Computed values

| compound | case | functional | remark | result |
|---|---|---|---|---|
| first transition state in the aqueous cleavage of the Ge-O bond of Ge(GeH3)(OH)2-OGeH3 (a cluster model of germanium's native oxide) by HF2⁻ | 3 further explicit waters, etchant at 1 mol/L, associative path; at this point: Ge-F forms | ωB97M-V/SMD//B3LYP-D4 | - | WBI of the Ge–O bond to the leaving group 0.66; IAO charge on the central Ge atom 1.33 e; q_IAO(leaving O) -0.88 e; forming-bond Ge–F Wiberg index 0.12 |
| Ni interstitial in a-LaAlO3 | charge state 0, averaged over the lowest-energy site in each cell | r2SCAN+rVV10 on r2SCAN geometries | not checked against measurements; a learned potential made the glass | solution energy with respect to elemental bulk Ni 1.58 eV; solution energy (atomic Ni reference) -3.27 eV |
| Ge(001)-(2×1) with all other surface sites capped by H | reaction SnCl2(g) → SnCl2* (addition to dangling bonds; the Sn atom bridges the two sites) at the two atoms of one dimer (bare Ge and bare Ge), 2.56 nm² surface cell | HSE06-D3(BJ)//r2SCAN+rVV10 | not checked against measurements; one of the step's bonds has already formed | E_ads before reaction (negative = bound) -2.03 eV |
| Si(111), with one H on each top Si atom, then modified (added HF: 3.5 per nm²) | recoil ejection of H from the surface, kick along the outward normal to the H atom, which has 1 H-Si bond to the surface and is outermost, 1.15 nm² cell at 0 K | r²SCAN | - | H–Si distance (bond to the surface, before recoil) 1.48 angstrom; initial Bader charge of the H recoil atom -0.62 e |